Computed values

r2SCAN+rVV10 run on Ru (0001), bare, tris(acetylacetonato)ruthenium adsorbed on a full inhibitor layer of acetic acid (bound by AcOH → C2H3O2* + ½ H2; 7.6 per nm²), A = 1.57 nm² per cell (remark: not checked against measurements) finished: non-dissociative adsorption energy (negative if bound) = -0.62 eV
ωB97M-V//r2SCAN+rVV10 run on amorphous HfO₂ with 6.7×10¹⁴ OH/cm², trichloro(cyclopentadienyl)hafnium adsorbed on a full inhibitor layer of aniline (bound by aniline + OH* → C6H6N* + H2O; 4.2 per nm²), A = 1.19 nm² per cell (remark: not checked against measurements; one patch of a glass that a learned potential made) finished: non-dissociative adsorption energy (negative if bound) = -0.69 eV
r2SCAN+rVV10 run on clean (100)-oriented TiN surface, Mo(CO)6 adsorbed on a full inhibitor layer of aniline (bound by aniline → C6H6N* + ½ H2; 4.5 per nm²), A = 1.78 nm² per cell (remark: not checked against measurements) finished: non-dissociative adsorption energy (negative if bound) = -0.32 eV
ωB97M-V//r2SCAN+rVV10 run on SiO₂(101) (α-cristobalite, 4.9 Si-H/nm²), RuO4 adsorbed, A = 1.63 nm² per cell (remark: not checked against measurements; a lower, reacted state exists) finished: non-dissociative adsorption energy (negative if bound) = -0.32 eV
rev-vdW-DF2//r2SCAN+rVV10 run on tungsten (110) surface with an ordered (2×1) oxygen adlayer in three-fold hollows at half-monolayer coverage, bis(ethylcyclopentadienyl)ruthenium adsorbed on a full inhibitor layer of aniline (bound by aniline → C6H6N* + ½ H2; 3.5 per nm²), less one molecule per cell,, A = 1.70 nm² per cell (remark: not checked against measurements) finished: non-dissociative adsorption energy (negative if bound) = -0.98 eV